Calculated properties

1. Ti3GaAl2(100) in #12, thickness t = 8.4 Å: PBEsol surface energy σ 2.28 J/m²
2. Al5As2P2Sb in #44: mTASK (remark: doubtful) electron effective mass m* 0.35 mₑ
3. Rb2Ag2ZrSe2Te2 in #5, neutral tellurium on the silver site (TeAg) (site 2 of 2), 36 atoms/cell: LDA (remark: doubtful: the moment doesn't fit the electron count, so bands are partly filled on this k-mesh) net spin magnetization integrated over the cell 0.524 Bohr magnetons, largest atomic spin magnetic moment 0.136 Bohr magnetons
4. Cd2SnSiP4 in #82: SevenNet-l3i5 (machine-learned potential) ΔEf -0.18 eV atom⁻¹
5. Ni2Si, (100) slab, thickness of about 8 Å, with substitution of the outermost Ni by Co: r²SCAN net magnetization 0.19 μB/atom
6. ZrPd4Al3 in #166: PBEsol (remark: without LO-TO splitting) highest phonon wavenumber at q = 0 (without LO–TO splitting) 344 cm-1
7. Mg10LaPd2 in #69, calcium dopant on a lanthanum site (CaLa), 1 in every 4 substituted: BEEF-vdW density of states N(E) averaged over approximately EF ± 0.4 eV 0.528 states/eV per atom
8. AlInGa4SeS5 in #8: HSE06+D3 mean atomic volume 23.5 Å^3/atom
9. Ru3CoAl4 in P4/mmm, Ga substituting for Co, 1 in 4: r²SCAN ΔE_sub 0.47 eV
10. MnIr4(110) in #87, thickness t = 12.7 Å: PBEsol+DMFT (remark: not the ground state) largest persistent d-electron local moment in the paramagnet 3.297 Bohr magnetons, maximum instantaneous local moment of a d shell 3.531 Bohr magnetons
11. NbAu2 in #191, indium dopant on a gold site (InAu), 1 in every 18 substituted: r²SCAN+SOC (remark: doubtful: it includes the strain energy of another functional's geometry) ΔE_sub 0.68 eV
12. Rh2Cu2Zn3(0001) in #166, thickness t = 12.0 Å: MACE-MPA-0 (machine-learned potential) surface energy σ 1.29 J/m²
13. Cd3ZnS3Te(11-20) in #160, thickness t = 8.3 Å: PBEsol+D3(BJ) (remark: doubtful: it includes the strain energy of another functional's geometry) surface energy σ 0.84 J/m²
14. PbSe in P63/mmc, (11-20) surface, 4.2 Å film: BLYP theoretical electronic band gap 1.25 eV; vs measured: bulk PbSe (Fm-3m): band gap = 0.28 eV (300 K, direct)
15. CsRbH2Cl4 in #97: SG4 (remark: doubtful: it includes the strain energy of another functional's geometry) ΔEf -1.27 eV atom⁻¹
16. Ag2GeS2Se(110) in #36, thickness t = 12.0 Å: HSE06 theoretical electronic band gap 2.09 eV
17. Sr2Au3Ga4Sb in #21, indium dopant on a gallium site (InGa) (site 1 of 3), 1 in every 12 substituted: MACE-MPA-0 (machine-learned potential) ΔE_sub 0.17 eV
18. Ge4Sn3Si3C6 in #8: PBEsol mean atomic volume 15.1 Å^3/atom
19. IrNi7 in #225, cobalt dopant on a nickel site (CoNi) (next to 2 Ir and 10 Ni), 1 in every 28 substituted: PBEsol a 7.051 angstrom, average distance from the dopant site to its 12 nearest neighbors 2.486 angstrom, ΔV/V (per-atom volumes) 0.016 %
20. MgIrP in #14: r²SCAN mean atomic volume 15.5 Å^3/atom
21. Ti6Ru7Al16 in #225, neutral aluminum on the titanium site (AlTi), supercell size: 29 atoms, reference: pure elements: rev-vdW-DF2 (remark: doubtful: it includes the strain energy of another functional's geometry) defect formation enthalpy ΔHf -1.09 eV
22. InGa2P2Sb(010) in #44, thickness t = 8.2 Å: HSEsol theoretical electronic band gap 0.82 eV
23. ScPtNiSn(110) in #216, thickness t = 9.0 Å: HSE06 theoretical electronic band gap 0.00 eV
24. Sr3Al2SnO9 in P-3m1, neutral H interstitial, 45-atom cell: HSE06 density of states N(E) averaged over approximately EF ± 0.4 eV 0.373 states/eV per atom